Computed values

1. amorphous In-Ga-O with In:Ga = 2:1, O atom (bonded to 2 In and 2 Ga at 1.87 to 2.42 Å), melt-quench model no. 5, without defects: HSE06 on r2SCAN geometries (remark: such values missed their lab check; a learned potential made the glass) quadrupole coupling C_Q of ¹⁷O 2.49 MHz
2. SiHMe3 adsorbed on bare Cu2O(111), non-dissociative adsorption, θ = 0.81 nm⁻²: RPBE-D3//r2SCAN+rVV10 (remark: not checked against measurements; at best metastable, as a reacted form is lower in r2SCAN+rVV10) adsorption energy (negative if bound) -1.27 eV
3. TaN [P-62m], interstitial Cr: PBEsol on r2SCAN geometries (remark: not checked against measurements; may not be converged with the cell's size) solution energy (against bulk Cr) 7.49 eV
4. gas-phase reaction Hf(CH3O)4 + CH3CH2OH → Hf(CH3CH2O)(CH3O)3 + CH3OH: ωB97X-D3(BJ) activation entropy at 298 K and 1 bar (from separated reactants, singlet path) -175.0 J/(mol K), zero-point contribution to the activation enthalpy (from separated reactants, singlet path) -3.3 kJ/mol
5. product complex of the gas-phase abstraction Ni(acac)2 + NH2 → Ni(CH3C(O)CHC(CH2)O)(acac) + NH3, quartet; acac: acetylacetonate: PW6B95-D3(BJ)//ωB97X-D3(BJ) (ωB97X-V for some structures) (remark: not checked against measurements; a ground state's spin is unsure) enthalpy at 298 K relative to the separated reactants -123.6 kJ/mol
6. freestanding (011)-oriented ZrO2 thin film 8 cation layers thick, cut from the ferroelectric orthorhombic Pca2_1 phase, polar axis c, Δn(O²⁻) = +1 at the positive face and −1 at the negative face per 38 Å² cell: HSE06 on r2SCAN+rVV10 geometries (remark: not checked against measurements; the bare film is only metastable; it may have no barrier to the lower form; only metastable) change in ionisation energy from the bare film (from the bulk band edge, mean of both faces) 0.26 eV
7. monoclinic hafnium oxide, S(O)–V(Hf) complex, charge -1, spin 1/2, on the O site with 3 Hf at a mean 2.08 Å, about C1 symmetry, nucleus: O with 3 Hf at 2.03 to 2.18 Å, 5.01 Å from the atom with the most spin: DD-PBE0 on HSE06 geometries (remark: this charge is never the stable one) isotropic ¹⁷O hyperfine coupling a -2.49 MHz, axial ¹⁷O hyperfine coupling b (A∥ = a + 2b) -1.60 MHz, net spin on the atom (in its Voronoi cell) 0.009 electrons
8. amorphous In-Zn-O with In:Zn = 2:1, O atom (of a hydroxyl; neighbours Zn at 2.05 Å (which has 5 O), In at 2.20 Å (6 O); H at 0.969 Å; 0.97 Å from the defect) at interstitial H (charge +1; as a hydroxyl; nearest metals Zn at 2.4 Å, In at 2.6 Å, In at 2.8 Å, In at 2.8 Å and In at 3.4 Å), 1 eV smearing, energy calibration from the experimental ZnO peak position: r2SCAN with a full core hole (remark: not checked against measurements; a learned potential made the glass; includes a lasting rearrangement of the glass) peak cross-section of the O K-edge absorption (1st of 3 peaks) 1.03 Mb, peak cross-section of the O K-edge absorption (2nd of 3 peaks) 0.95 Mb, peak cross-section of the O K-edge absorption (3rd of 3 peaks) 0.92 Mb
9. α-alumina [R-3c], Pt(Al), charge 0, spin 1/2, about C1 symmetry, nucleus: Pt with 6 O at 2.00 to 2.19 Å, part of the defect and with the most spin: DFT-HSE06 (remark: transition-metal guests' couplings missed their lab check; the orbital term is left out, and may be large) axial ¹⁹⁵Pt hyperfine coupling b (A∥ = a + 2b) 268 MHz
10. isolated Ni atom dissolved in a-SiOC (9% C, no H), E_F halfway between the valence and conduction band edges: r2SCAN+rVV10 on r2SCAN geometries (remark: not checked against measurements; the glass is a bond-switching model) most stable charge state 0.00 e
11. bare Cu(110), reaction WCl5 → WCl4* + Cl* (dissociative adsorption), 1.08 nm² cell: transition-state theory on r2SCAN+rVV10 (remark: this method missed its lab check on barriers) log10 of the rate constant of crossing the barrier in s⁻¹ (from the adsorbed state, 100 °C) 10.4, log10 of the rate constant of crossing the barrier in s⁻¹ (from the adsorbed state, 200 °C) 10.9, log10 of the rate constant of crossing the barrier in s⁻¹ (from the adsorbed state, 300 °C) 11.2, log10 of the rate constant of crossing the barrier in s⁻¹ (from the adsorbed state, 400 °C) 11.4
12. a-HfO2/ML-WSe2, Se vacancy (charge -1; spin moment 1 μB; 1.6 Å into the monolayer WSe2 from the interface; nearest its centre are W at 2.4 Å, W at 2.4 Å and W at 2.6 Å) in a stack: PBEsol on HSE06+D3(BJ) geometries (remark: atoms' shifts narrowly missed their lab check; one small model of the interface) initial-state W 4f binding-energy shift caused by the defect (mean over 2 atoms 2.4 Å from the defect's centre) -0.43 eV, initial-state W 4f binding-energy shift caused by the defect (one atom 2.6 Å from the defect's centre) -0.61 eV, initial-state O 1s binding-energy shift caused by the defect (one atom 3.0 Å from the defect's centre) -0.09 eV, initial-state Se 3d binding-energy shift caused by the defect (one atom 3.1 Å from the defect's centre) -0.34 eV, initial-state Se 3d binding-energy shift caused by the defect (mean over 4 atoms 3.2 Å from the defect's centre) -0.31 eV, initial-state Se 3d binding-energy shift caused by the defect (one atom 3.3 Å from the defect's centre) -0.32 eV
13. rocksalt magnesium oxide, Pt(Mg), M_tot = 0 μ_B at q = +2, M_tot = 1 μ_B at q = +1: DFT-r2SCAN mass-weighted displacement ΔQ between the charge states (+2/+1) 1.60 amu^½ Å, largest displacement of an atom between the charge states (+2/+1) 0.23 Å
14. polar orthorhombic (Pca21) HfO2 with In on 6.25% of the cation sites and compensating vacancies on 1.56% of the O sites, (001) film at -2% biaxial strain, one quasi-random Hf30In2O63 cell, uniform polarization reversal with oxygen crossing the cation planes, through Pbcm: r2SCAN+rVV10 volume per cation site (at the transition state) 32.30 Å³, theoretical band gap (at the transition state) 3.81 eV
15. amorphous SiO2 with a surface concentration of 1.4 free –OH sites/nm², etch step (*O)3Si(OH) + H2O(g) + H2O(g) → (*O)2Si(OH)2 + *OH + H2O(g) (H2O breaking the Si-O back bond, with a second H2O as the proton's relay), Si site with initial Si-O bond lengths of 1.62, 1.63, 1.65 and 1.66 Å, cleavage of the 1.66 Å bond, 1.45 nm² surface cell: transition-state theory on HSE06-D3(BJ)//r2SCAN+rVV10 (remark: r2SCAN+rVV10 missed its lab check on barriers; one patch of a glass that a learned potential made; one site of one small amorphous model; the barrier may be largely the molecule's release from another site; the surface is metastable, as it has a lower form) log10 of the rate constant of crossing the barrier in s⁻¹ (from the adsorbed state, 25 °C) 4.7, log10 of the rate constant of crossing the barrier in s⁻¹ (from the adsorbed state, 250 °C) 7.8, log10 of the rate constant of crossing the barrier in s⁻¹ (from the adsorbed state, 600 °C) 9.4
16. 4H-silicon carbide, S(C)–N(i) complex, 4H polytype, charge 0, spin 1/2, on the hexagonal site of C, about C1 symmetry, nucleus: Si with 4 C at 1.88 to 1.89 Å and 1 Si at 2.63 Å, 2.63 Å from the atom with the most spin: DD-PBE0 on HSE06 geometries (remark: this charge is never the stable one) net spin on the atom (in its Voronoi cell) 0.058 electrons
17. C [Fd-3m], interstitial C, charge +1, D2 but nearly D2d symmetry, local vibrational mode: the highest of 2, mainly a stretch of C-C: PBEsol at r2SCAN's lattice harmonic wavenumber 1861 cm-1
18. O-on-As defect near the interface of Al2O3 on an As-terminated In0.5Ga0.5As(001) substrate, 9.4 Å into the In0.5Ga0.5As from interface 2, the lower As-terminated (001) face of In0.5Ga0.5As against Al2O3, at a site bonded to 2 Ga + 2 In: DFT-r2SCAN (remark: one site in one model; the same calculation in HSE06 missed its lab check) effective correlation energy U (charge 0) -0.23 eV
19. W(110)/wz-Al0.67Sc0.33N(0001)/W(110) heterostructure under short-circuit conditions, 8 cation planes thick, ordered alloy with zigzag chains of the rarer cation, bcc W strained to fit the film, abrupt single-domain model, with 1/3 N added for each outermost cation at its top interface, polarized away from the top interface: TASK on r2SCAN+rVV10 geometries (remark: not checked against measurements) out-of-plane electric field in the film (negative if it opposes the polarization) 1.3 MV/cm
20. CuAu-ordered AlGaAs2, K(Ga), ordered alloy: r2SCAN with HSE06 band edges zero phonon line (hole capture at charge -2) 1.03 eV
21. amorphous In-Zn-O with In:Zn = 1:2, In atom (bonded to 6 O; 3.20 Å from the defect) at an O vacancy with one H 2.9 Å away (charge -1; as H on metal; the missing O was bonded to 4 Zn; the metals nearest to the vacant site are Zn at 1.5 Å, Zn at 1.6 Å, Zn at 1.8 Å, Zn at 2.3 Å and Zn at 3.2 Å): LAK on r2SCAN geometries (remark: such values missed their lab check, which had only other elements; a learned potential made the glass; it may ionize in a larger cell; metals trap two of the electrons, and in HSE06 such forms are almost never as stable as charge +1) quadrupole coupling C_Q of ¹¹⁵In 151 MHz
22. Ru(C6H6)(chd) adsorbed on Ru(10-15) precovered with 5.9 O per nm², 1.69 nm² cell, chd: 1,3-cyclohexadiene: optB88-vdW//rev-vdW-DF2 (remark: the same calculation in rev-vdW-DF2 missed its lab check on clean surfaces; the layer rearranges into a higher form than its reference, and a lower one may exist; an adsorbate's ring lies on the surface, and has nearly left its metal; the search may have missed a lower arrangement of the layer) adsorption energy (negative if bound) -3.19 eV
23. GeSe glass, reaction Ge-Se + H2 → Ge-H + H-Se of one molecule with one Ge-Se bond, single typical bond, r = 2.38 Å, nearest neighbors 2 Se + 2 Ge for the attacked Ge and 2 Ge for the leaving Se, θ(Ge–Se–Ge) = 105°: r2SCAN+rVV10 (remark: this method missed its lab check on reaction energies; a learned potential made the glass) reaction energy (from the free gas and the empty glass, negative if favourable) 1.30 eV
24. a-Ta2O5 with 4.7 surface OH sites per nm², etch step *Ta + *OH + HF(g) + HF(g) → *Ta-F + HF(g) + H2O(g) (HF turning OH into H2O, with a second HF as the proton's relay), at a site with one Ta that starts bonded to O at 1.88, O at 1.89, O at 1.90, O at 1.91 and O at 2.05 Å, 1.27 nm² cell: HSE06-D3(BJ)//r2SCAN+rVV10 (remark: not checked against measurements; one patch of a glass that a learned potential made; the surface is metastable, as it has a lower form) co-adsorption energy of both molecules before reaction (negative if bound) -1.35 eV, reaction energy (from the separated reactants to the separated products) -0.37 eV, reaction energy (from the separated reactants to the separated products, at the best site found) -0.52 eV, reaction energy (from the separated reactants to the adsorbed products, before desorption) -1.54 eV, desorption energy of both gaseous products 1.17 eV
25. polar orthorhombic (Pca21) HfO2 with Y on 6.25% of the cation sites and Ta on 6.25% of the cation sites, (001) film at 0% biaxial strain, one quasi-random Hf28Y2Ta2O64 cell, uniform polarization reversal through the tetragonal structure: r2SCAN+rVV10 (remark: not checked against measurements) switching barrier 72.2 meV per formula unit, energy of the reversed state relative to the start, with the dopants left in place -3.6 meV per formula unit, spontaneous polarization (half the charge switched along c) 53.4 μC/cm²
26. Sn adatom on bare TiN(111), Ti-terminated: transition-state theory on RPBE with rev-vdW-DF2's prefactor (remark: the same calculation in r2SCAN+rVV10 missed its lab check on barriers; the program warned about an electronic state; the slab's magnetism may be an artefact) rate per path of hopping in the easiest direction (25 °C) 2.7e+10 s⁻¹, rate per path of hopping in the easiest direction (100 °C) 6e+10 s⁻¹
27. In2O3 glass, reaction In-O + NH3 → In-NH2 + H-O of one molecule with one In-O bond, for a single typical 2.16 Å bond, target In 6-fold coordinated by O, leaving O 4-fold by In at 100°, 110° and 127° to the bond: PBE0-D3(BJ) on r2SCAN+rVV10 geometries (remark: a learned potential made the glass) theoretical gap of the cell at Γ (before the molecule comes) 2.91 eV, theoretical gap of the cell at Γ (with the molecule beside it, before it reacts) 2.60 eV, theoretical gap of the cell at Γ (at the transition state) 2.77 eV, theoretical gap of the cell at Γ (in the product) 2.75 eV
28. Re_4/GaN(10-10) (clean surface), most stable configuration found, no reaction with the surface: rev-vdW-DF2 (remark: the same calculation in r2SCAN+rVV10 missed its lab check) energy per atom relative to the bulk metal 2.79 eV, binding energy per atom against free atoms (positive if bound) 5.30 eV
29. β-Si3N4(0001) with 6.0 NH2 and 6.0 NH per nm², band of the N-H stretch of NH bonded to two Si (one mode per cell) at the reacting site after the step N-H* + HfCl4 → N-HfCl3* + HCl, 1.5 nm² cell: DFT-PBEsol (remark: the product may have lower forms) mean length of the stretching bonds 1.025 Å
30. amorphous In-Ga-Zn oxide (In:Ga:Zn = 5:1:6), Zn atom (neighbours O at 1.90, 1.98 and 2.01 Å; nearest metal Zn at 2.72 Å; 1.9 Å from the defect) with the most spin in its sphere at an O vacancy with one H 4.0 Å away (charge 0; as H on metal; the missing O was bonded to 4 Zn; the metals nearest to the vacant site are Zn at 1.7 Å, Zn at 1.9 Å, Zn at 2.0 Å, In at 2.5 Å and Zn at 3.2 Å): HSE06 on r2SCAN geometries (remark: a learned potential made the glass; it may ionize in a larger cell; this form is never the stable one in HSE06) net s spin on the atom (in its PAW sphere) 0.060 electrons, net p spin on the atom (in its PAW sphere) 0.054 electrons, net d spin on the atom (in its PAW sphere) 0.003 electrons
31. the reaction CH3OH* → CH3O* + H* on Ir(211) precovered with 1.6 hfac per nm², 1.82 nm² cell, hfac: hexafluoroacetylacetonate: harmonic transition-state theory on RPBE//rev-vdW-DF2 log10 of the forward rate constant in s⁻¹ (200 °C) 6.3, log10 of the forward rate constant in s⁻¹ (300 °C) 7.5, log10 of the forward rate constant in s⁻¹ (400 °C) 8.3, log10 of the backward rate constant in s⁻¹ (300 °C, per site at unit coverages) 2.9
32. amorphous 1:1:4 indium-gallium-zinc oxide, O atom (bonded to 1 In and 3 Zn; 3.97 Å from the defect) at an O vacancy with one H 3.8 Å away (charge -1; as H on metal; the missing O was bonded to 1 In, 1 Ga and 2 Zn; the metals nearest to the vacant site are Zn at 1.6 Å, In at 1.6 Å, Zn at 2.1 Å, Zn at 2.4 Å and Ga at 2.9 Å): HSE06 on r2SCAN geometries (remark: such values missed their lab check; a learned potential made the glass; it may ionize in a larger cell; metals trap two of the electrons, and in HSE06 such forms are almost never as stable as charge +1) quadrupole coupling C_Q of ¹⁷O 1.95 MHz